Calculated properties

r2SCAN meta-GGA predicts that LuThPd2 [Amm2, #38] has a ΔEf of -0.87 eV/atom.

HSE06 hybrid DFT predicts that MgGaAlH8 [P2] has a theoretical band gap of 3.62 eV.

DFT (PBE) predicts that Ta2NiB2 [P4/mbm, #127] has a volume per atom of 11.3 Å3/atom.

r2SCAN meta-GGA gives MgRu2Sb [Fm-3m] a net spin moment of 0.00 μB per atom.